Calculated properties

Ga₄NP₂Sb [P3m1]
functional: BLYP
remark: doubtful: it includes the strain energy of another functional's geometry
ΔHf: -0.09 eV per atom

InAg₂Sr₂ [P4/mbm], (100)-oriented surface, film 8.1 angstroms in thickness
functional: GGA-PBEsol
remark: doubtful: this method may have relaxed the cell to another structure than the given one
surface energy: 0.69 J/m²

ordered GaSe₀.₅S₀.₅ [P2/m], isolated sheet, number of layers: 2
functional: GW (G0W0@PBEsol)
calculated bandgap: 2.99 eV

Si₇C₃Ge₄ [P1], substitutional Ga on the Si site (site 6 of 7), 1/14 substitution
functional: PET-OMat-S (machine-learned potential)
substitution energy: -0.08 eV

bcc Au, substitutional Co atom, 1/32 substitution
functional: r²SCAN
density of states within about 0.4 eV of the Fermi energy: 0.291 states/eV per atom
spin polarisation in the vicinity of the Fermi level: -10.36 %
highest spin magnetic moment among all atomic sites: 2.153 μB

Ti4CuGa5 [P4/m]
functional: PET-OMat-S (machine-learned potential)
volume: 15.4 Å3/atom

ordered CuAlS₁.₅Te₀.₅ [C2], substitutional Sb on the Te site, 1/4 substitution
functional: HSE
calculated width of the largest electronic gap close to EF: 1.124 eV
calculated energy separation between the highest filled and lowest empty states: 0.540 eV
total spin moment ms of the cell: 1 μB
highest spin magnetic moment among all atomic sites: 0.372 μB

PdVS₂ [P-6m2], (11-20)-oriented surface, film 7.7 angstroms in thickness
functional: HSEsol
remark: doubtful: it includes the strain energy of another functional's geometry
surface energy: 1.24 J/m²